1. Sc2InAlN4 (C2/m, #12), (010) slab, 7.9 Å thick: PBEsol E_vac − E_CBM 3.28 eV
2. Ni3Sn4 (C2/m), (001) surface, 10.0 Å film: PBE (remark: doubtful: it includes the strain energy of another functional's geometry) surface energy σ 0.82 J m-2
3. B1 cadmium(II) oxide, (110) slab, 6.7 Å thick: PBEsol WF 5.06 eV
4. TaWN2 (Pmm2, #25), substitutional As impurity at the N site (next to 6 Ta), site fraction 1/12: r²SCAN ΔE_sub 4.99 eV
5. SnSi5Ge6 (Cm, #8), neutral Si vacancy (site 2 of 5), 36-atom host supercell, chemical potentials taken from the elemental phases: optB88-vdW (remark: doubtful: it includes the strain energy of another functional's geometry) defect formation enthalpy ΔHf 2.44 eV
6. In4Sn (C2/m), (010) surface, 3.6 Å film: LDA (remark: doubtful) average DOS within approximately ±0.2 eV of the Fermi level 0.404 states/eV per atom
7. ZrInN2 (P4/mmm): PBEsol average DOS within approximately ±0.4 eV of the Fermi level 0.286 states/eV per atom
8. epsilon-Ag3Sn (Pmmn), (100) surface, 9.5 Å film: PBEsol surface energy σ 0.76 J m-2
9. Zn2SSe (R3m), neutral S vacancy, 28-atom cell, from the pure elements: PBE (remark: doubtful: it includes the strain energy of another functional's geometry) defect formation enthalpy ΔHf 3.31 eV
10. Zr2TaRuO8 (Imm2, #44): SCAN magnetic moment 0.08 μ_B/atom
11. SrAlSi (P-6m2, #187): MACE-MPA-0 (machine-learned potential) E_form -0.41 eV atom⁻¹
12. Ta6InPb (Pm-3, #200), neutral Pb vacancy, 32-atom host supercell, chemical potentials taken from the elemental phases: SevenNet-0 (machine-learned potential) defect formation enthalpy ΔHf 2.39 eV